{"formula": "rock-salt potassium hydride", "case": "(0 0 1) slab, 5.6 Å slab", "xc": "revPBE", "remark": "doubtful: the cell, or its vacuum, may be too small for this result", "CBM depth below vacuum [eV]": 0.75}
{"formula": "CdHgTe2", "sg": "R3m", "case": "(11-20) slab, 4.6 Å slab", "xc": "LAK", "CBM depth below vacuum [eV]": 3.41}
{"formula": "GaAl4P5", "sg": "Imm2", "case": "(100) surface, 5.8 Å film", "xc": "HSE06@PBE", "CBM depth below vacuum [eV]": 4.99}
{"formula": "YScInN3", "sg": "I4mm", "case": "(1 1 0) slab, 7.0 Å slab", "xc": "r2SCAN", "CBM depth below vacuum [eV]": 2.60}
{"formula": "MgZnCl4", "sg": "P2/m", "case": "two-dimensional (2D) nanosheet, 1L", "xc": "PBE+D3(BJ)", "CBM depth below vacuum [eV]": 3.33}
{"formula": "Ti2N2ClBr", "sg": "R3m", "case": "two-dimensional (2D) nanosheet, 2-layer", "xc": "revPBE", "remark": "doubtful", "CBM depth below vacuum [eV]": 5.05}
{"formula": "In2GaP3", "sg": "I-4m2", "case": "(1 0 0) slab, 8.1 Å slab", "xc": "PBEsol", "CBM depth below vacuum [eV]": 4.08}
{"formula": "WSTe", "sg": "R3m", "case": "two-dimensional (2D) nanosheet, 1L", "xc": "BLYP", "remark": "doubtful", "CBM depth below vacuum [eV]": 4.18}
{"formula": "m-hafnia", "case": "(0 1 0) slab, 5.2 Å slab", "xc": "RPBE", "CBM depth below vacuum [eV]": 1.89, "experiment": "HfO2 (phase not stated): electron affinity = 2.7 eV"}
{"formula": "titanium dioxide (TiO2)", "case": "thin film exposing the (100) face, thickness ≈ 9 Å, S substituted for the outermost O", "xc": "PBE", "CBM depth below vacuum [eV]": 6.06}
{"formula": "GeAsSe", "sg": "Pnna", "case": "two-dimensional (2D) nanosheet, 1L", "xc": "HSE06@PBE", "CBM depth below vacuum [eV]": 3.43}
{"formula": "Si2CGe", "sg": "R3m", "case": "(11-20) slab, 3.5 Å slab", "xc": "PBE", "CBM depth below vacuum [eV]": 4.13}
{"formula": "Bi2Sb2Se3Te3", "sg": "Cm", "case": "two-dimensional (2D) nanosheet, 1L", "xc": "HSE06@PBE", "remark": "doubtful", "CBM depth below vacuum [eV]": 4.50}
{"formula": "alpha-zinc chloride", "case": "(1 1 0) slab, 7.8 Å slab", "xc": "PBE+D3", "CBM depth below vacuum [eV]": 3.78}
{"formula": "Mg2Zn3O5", "sg": "C2/m", "case": "(1 0 0) slab, 13.6 Å slab", "xc": "PBE", "CBM depth below vacuum [eV]": 3.92}
{"formula": "InGaAlAs3", "case": "thin film exposing the (10-10) face, approximately 7 Å thick, indexed in the unit cell of the ordered structure", "xc": "r2SCAN", "CBM depth below vacuum [eV]": 3.86}
{"formula": "calcium chloride (CaCl2)", "case": "thin film exposing the (111) face, thickness ≈ 8 Å, I substituted for the outermost Cl", "xc": "PBE+D3", "CBM depth below vacuum [eV]": 2.78}
{"formula": "BiAsSeTe2", "sg": "R3m", "case": "two-dimensional (2D) nanosheet, 1L", "xc": "HSE06@PBE", "remark": "doubtful", "CBM depth below vacuum [eV]": 4.20}
{"formula": "zinc-blende SiGe", "case": "(1 1 0) slab, 4.0-Å-thick slab passivated with hydrogen", "xc": "HSE06", "CBM depth below vacuum [eV]": 2.55}
{"formula": "PbHgTe2", "sg": "P3m1", "case": "two-dimensional (2D) nanosheet, 3-layer", "xc": "MS2", "remark": "doubtful", "CBM depth below vacuum [eV]": 4.91}
{"formula": "HfSn2S5Se", "case": "two-dimensional (2D) nanosheet", "xc": "PBEsol", "CBM depth below vacuum [eV]": 5.67}
{"formula": "aluminium chloride (AlCl3)", "sg": "C2/m", "case": "two-dimensional (2D) nanosheet, 1L", "xc": "LDA", "CBM depth below vacuum [eV]": 2.20}
{"formula": "GaInAsBi", "sg": "P3m1", "case": "(11-20) slab, 6.5 Å slab", "xc": "HSE03", "CBM depth below vacuum [eV]": 4.13}
{"formula": "InGaAlSb3", "sg": "Cm", "case": "(0 1 0) slab, 13.3 Å slab", "xc": "PBE+D3", "CBM depth below vacuum [eV]": 3.74}